Calculated properties

- gaseous ZnMe(hfac), name: (hexafluoroacetylacetonato)(methyl)zinc: G0W0@ωB97X-D3(BJ)//ωB97X-D3(BJ) (remark: not checked against measurements) BE of occupied level 26 (levels counted from the highest, degeneracies grouped) 24.0 eV, BE of occupied level 27 (levels counted from the highest, degeneracies grouped) 24.9 eV, BE of occupied level 28 (levels counted from the highest, degeneracies grouped) 25.9 eV, BE of occupied level 29 (levels counted from the highest, degeneracies grouped) 33.1 eV, BE of occupied level 30 (levels counted from the highest, degeneracies grouped) 38.5 eV